- Zr3As in P42/n: r2SCAN elongation of the equilibrium morphology 1, Wulff shape flatness 1, largest {hkl} Wulff area fraction 17 %, weighted surface energy of the Wulff shape 1.765 J/m^2, formation energy at a particle size of 5 nm -0.551 eV atom⁻¹, degree of sphericity of the equilibrium crystal habit 0.97
- SrNi2Ga2 in Fddd: r2SCAN elongation of the equilibrium morphology 1.16, Wulff shape flatness 1.331, largest {hkl} Wulff area fraction 44 %, weighted surface energy of the Wulff shape 0.98 J/m^2, formation energy at a particle size of 5 nm -0.265 eV atom⁻¹, degree of sphericity of the equilibrium crystal habit 0.93
- ZrWN2 in Pnma: r2SCAN elongation of the equilibrium morphology 1.02, Wulff shape flatness 1.09, largest {hkl} Wulff area fraction 43 %, weighted surface energy of the Wulff shape 2.002 J/m^2, formation energy at a particle size of 5 nm -1.009 eV atom⁻¹, degree of sphericity of the equilibrium crystal habit 0.94
- Cd4MnIn2Te8 in I-4m2: r²SCAN+rVV10 elongation of the equilibrium morphology 1, Wulff shape flatness 1.002, largest {hkl} Wulff area fraction 66 %, weighted surface energy of the Wulff shape 0.37 J/m^2, formation energy at a particle size of 5 nm -0.385 eV atom⁻¹, degree of sphericity of the equilibrium crystal habit 0.90
- ScCuGe in P-62m: r2SCAN elongation of the equilibrium morphology 1, Wulff shape flatness 1, largest {hkl} Wulff area fraction 47 %, weighted surface energy of the Wulff shape 1.543 J/m^2, formation energy at a particle size of 5 nm -0.511 eV atom⁻¹, degree of sphericity of the equilibrium crystal habit 0.95
- LaCu2Ga2 in P4/nmm: r²SCAN+rVV10 elongation of the equilibrium morphology 1, Wulff shape flatness 1.01, largest {hkl} Wulff area fraction 35 %, weighted surface energy of the Wulff shape 1.393 J/m^2, formation energy at a particle size of 5 nm -0.283 eV atom⁻¹, degree of sphericity of the equilibrium crystal habit 0.96
- Mn3Co4Ge in I4/mmm: r2SCAN elongation of the equilibrium morphology 1, Wulff shape flatness 1.03, largest {hkl} Wulff area fraction 20 %, weighted surface energy of the Wulff shape 2.207 J/m^2, formation energy at a particle size of 5 nm 0.003 eV atom⁻¹, degree of sphericity of the equilibrium crystal habit 0.96
- Ti5TaCo4 in P4/mmm: r2SCAN elongation of the equilibrium morphology 1, Wulff shape flatness 1.06, weighted surface energy of the Wulff shape 2.30 J/m^2, formation energy at a particle size of 5 nm -0.048 eV atom⁻¹, degree of sphericity of the equilibrium crystal habit 0.93
- Ti8Mo2Os in C2/m: r2SCAN elongation of the equilibrium morphology 1.05, Wulff shape flatness 1.01, largest {hkl} Wulff area fraction 18.3 %, weighted surface energy of the Wulff shape 2.24 J/m^2, formation energy at a particle size of 5 nm 0.100 eV atom⁻¹, degree of sphericity of the equilibrium crystal habit 0.96
- Ti2Sn3 in Cmce: r2SCAN elongation of the equilibrium morphology 1.02, Wulff shape flatness 1.187, largest {hkl} Wulff area fraction 27 %, weighted surface energy of the Wulff shape 1.11 J/m^2, formation energy at a particle size of 5 nm -0.120 eV atom⁻¹, degree of sphericity of the equilibrium crystal habit 0.95
- Mn6AlSi in P4/mmm: r2SCAN elongation of the equilibrium morphology 1.01, Wulff shape flatness 1, weighted surface energy of the Wulff shape 1.841 J/m^2, formation energy at a particle size of 5 nm -0.045 eV atom⁻¹, degree of sphericity of the equilibrium crystal habit 0.93
- CdZn3Se4 in P-43m: r²SCAN+rVV10 elongation of the equilibrium morphology 1, Wulff shape flatness 1, largest {hkl} Wulff area fraction 96 %, weighted surface energy of the Wulff shape 0.521 J/m^2, formation energy at a particle size of 5 nm -0.686 eV atom⁻¹, degree of sphericity of the equilibrium crystal habit 0.92